Simulation summary

| Crystal | Symmetry | System | measured | Functional | Remark | Result |
|---|---|---|---|---|---|---|
| VGeSi | Fdd2 | - | - | PW91 | - | DOS within ~0.2 eV of EF 0.604 states/eV per atom |
| Li2TiMoO6 | P4/mmm | at 10 GPa | - | r²SCAN | doubtful | DOS within ~0.2 eV of EF 0.042 states/eV per atom |
| Ag4PdNiSn2 | Pm | - | - | GGA-PBE | - | DOS within ~0.2 eV of EF 0.431 states/eV per atom |
| MoCoNiSi3 | R3m | - | - | GGA-PBE | - | DOS within ~0.2 eV of EF 0.640 states/eV per atom |
| NbWIr6 | P-6m2 | +2% uniaxial strain parallel to [0001] | - | revPBE | - | DOS within ~0.2 eV of EF 0.473 states/eV per atom |
| ReSb4 | P-1 | +0.5% biaxial strain in the (100) plane | - | GGA-PBEsol | - | DOS within ~0.2 eV of EF 0.362 states/eV per atom; strain energy per atom 0.650 meV atom⁻¹; ⟨σ∥⟩ (tension positive) 0.772 GPa |
| GeSiCSn | P3m1 | +2.4% uniaxial strain parallel to [0001] | - | GGA-PBEsol | - | DOS within ~0.2 eV of EF 0.095 states/eV per atom; strain energy per atom 7.294 meV atom⁻¹; axial stress under uniaxial loading (tensile positive) 5.173 GPa |
| Nb2Si3C3Sn2 | P3m1 | - | - | LDA | - | DOS within ~0.2 eV of EF 0.674 states/eV per atom |
| LaAl2Ge2 | P-3m1 | - | - | revTPSS | - | DOS within ~0.2 eV of EF 0.363 states/eV per atom |
| cubic LaMnO3 | - | - | LaMnO3 (Pnma): ordered moment = 3.7 μB (for Mn) | RPBE | - | DOS within ~0.2 eV of EF 0.232 states/eV per atom; degree of spin polarisation around EF -20.95 %; maximum site-projected spin moment 3.353 μ_B |
| WSiC2 | P3m1 | - | - | LDA | - | DOS within ~0.2 eV of EF 0.339 states/eV per atom |
| ordered Al0.5In0.5 | R-3m | - | - | GGA-PBE | - | DOS within ~0.2 eV of EF 0.466 states/eV per atom; average Fermi velocity 13.19 10⁵ m/s; shear modulus (VRH average) 5.33 GPa; VRH-averaged elastic modulus E 15.40 GPa; Poisson's ratio νH in the Hill approximation 0.445; longitudinal sound velocity vl (polycrystalline) 3.195 km/s |
| SrSi2 | R-3m | - | - | GGA-PBE | - | DOS within ~0.2 eV of EF 0.212 states/eV per atom; average Fermi velocity 4.355 10⁵ m/s |
| MoRuSe2Te2 | P2/m | at 1 GPa | - | LDA | - | DOS within ~0.2 eV of EF 0.456 states/eV per atom |
| Ni2Ge | P63/mmc | at 15 GPa | - | GGA-PBEsol | - | DOS within ~0.2 eV of EF 0.559 states/eV per atom |
| SnSi4C2Ge3 | Cm | -2% uniaxial strain along [001] | - | MS2 | - | DOS within ~0.2 eV of EF 0.039 states/eV per atom |